Simulation summary

Formula, Space group, Case, Functional, EA [eV]
Ag2SO3, P21/c, "(001) surface, 14.1 Å film", r2SCAN+D4, 3.45
YClBr2, C2/m, "isolated sheet, 3-layer-thick film", r2SCAN+D3(BJ), 3.40
USeO5, P21/m, "isolated sheet, 1-layer slab", r2SCAN+D3(BJ), 5.05
Fr2SnI4, I4/mmm, "(100) surface, 15.3 Å film", MS0, 3.38
BiSrF5(110) slab, C2/c, 8.4 Å thick film, HSE, 1.50
SrO2, Immm, "(100) surface, 10.5 Å film", HSE, 0.82
InSbTe2, R-3m, "(10-10) surface, 6.4 Å film", SCAN+rVV10, 4.69
SnPb3Se2Te2(010) slab, Cm, 4.4 Å thick film, HISS, 3.35